Q: What does r2SCAN give for tetragonal AlB<sub>3</sub>N<sub>4</sub> in P-4m2 ((100)-plane biaxial strain: -2.25%)?
A: The theoretical smallest valence-to-conduction band gap at the same k-point is 3.679 eV.